RuAl (CsCl-type) Σ9[1$\bar{1}$0](221) STGB with Mn on Ru sites, 1.25 solutes per nm² of boundary | RPBE (remark: not checked against measurements) | energy of segregation from the same kind of site in bulk RuAl to the most stable site (negative if bound) -0.31 eV